Calculated properties

* isolated neutral Ar–Lu atom pair, lowest electronic state found, relative to the separate atoms: scalar-relativistic LDA (remark: not checked against measurements) pair interaction energy at an interatomic distance of 0.3 Å 7433.7 eV, pair interaction energy at an interatomic distance of 0.35 Å 4955.3 eV, pair interaction energy at an interatomic distance of 0.4 Å 3423.8 eV, pair interaction energy at an interatomic distance of 0.45 Å 2405.7 eV, pair interaction energy at an interatomic distance of 0.5 Å 1715.8 eV, pair interaction energy at an interatomic distance of 0.6 Å 931.9 eV